Calculated properties

fourth transition state in the aqueous cleavage of the Ta-N bond of TaO(OH)2-NHTaO(OH)2 (a cluster model of the oxidised surface of a nitride of Ta) by HO2⁻ (keeping its O-O bond), 3 further explicit waters, etchant at 1 mol/L, a path on which the metal first binds the new group; at this point: Ta-N breaks / ωB97M-V/SMD//B3LYP-D4 / Wiberg bond order (WBO) of the tantalum–nitrogen bond to the leaving group: 0.07 / q_IAO(central Ta): 1.96 e / IAO charge on the leaving N: -0.95 e